Simulation summary

Compound; Space group; System; Method; Remark; Result; lab value
PbNb2O6 (lead metaniobate); P-31m, trigonal; -; GGA-PBEsol; without LO-TO splitting; highest zone-center phonon frequency 725 cm⁻¹; -
B2 cobalt aluminide; Pm-3m, cubic; -0.5% biaxial strain in the (001) plane; GGA-PBEsol; -; "density 6.381 g/cm³; mean distance to the nearest neighbour 2.440 Å; shortest distance from Co to its first shell of neighbours 2.440 Å; longest distance from Co to its first shell of neighbours 2.440 Å; strain normal to the (001) plane 0.427 %"; unstrained CoAl (B2, Pm-3m): density = 6.14 g/cm³ (from lattice parameters)
Ni3Si (trinickel silicide); Pm-3m, cubic; +1.6% uniaxial strain along [111]; GFN1-xTB (tight binding); without LO-TO splitting; highest zone-center phonon frequency 161 cm⁻¹; -
InBNP; P3m1; -; GGA-PBEsol; -; "shear modulus (Hill average) 76.49 GPa; Young's modulus (Hill average) 193.2 GPa; elastic constant C11 250.5 GPa; elastic constant C12 71.45 GPa; elastic constant C13 55.71 GPa; elastic constant C33 371.0 GPa"; -